According to r²SCAN, the (110) face of Ag3 N5 O6 [No. 36] (top layer O, then O, N (out of AgNO), AgO (out of AgNO) and AgNO2, from the bulk band edges) has an ionisation energy of 6.52 eV.

At the r2SCAN with HSE06 band edges level, aluminum incorporated on the magnesium sublattice (AlMg) in kesterite-type Cu2MgSnSe4 (under the most favorable growth conditions for the defect) shows an E_form at the VBM (q = +1) of -0.38 eV and an E_form at the VBM (q = 0) of 0.58 eV.